Calculations on fluorite-type niobium dihydride (+2.4% uniaxial strain along [001]) with DFT (r2SCAN) yield a resistivity–mean free path product in the basal plane of 8.644 10⁻¹⁶ Ω m², a (ρλ)_c of 7.418 10⁻¹⁶ Ω m², a strain energy per atom of 2.666 meV atom⁻¹ and a uniaxial stress (tension positive) of 4.568 GPa.
Calculations on NbHfSi in P3m1 (on the lattice of HfMoSi) with DFT (PBEsol) yield a resistivity–mean free path product in the basal plane of 10.26 10⁻¹⁶ Ω m² and a (ρλ)_c of 16.24 10⁻¹⁶ Ω m².